Q: What does LAK on r²SCAN geometries give for an O atom (bonded to 3 In and 1 Ga; 3.08 Å from the defect) at an O vacancy (charge 0; the missing O was bonded to 1 In, 1 Ga and 1 Zn; nearest metals Ga at 1.8 Å, In at 2.1 Å, Zn at 2.4 Å, Ga at 2.8 Å and Ga at 3.2 Å) in InGaZnO4 in the amorphous state (remark: such values missed their lab check; a learned potential made the glass; it may ionize in a larger cell)?
A: The ¹⁷O NMR quadrupolar coupling parameter C_Q is -1.13 MHz.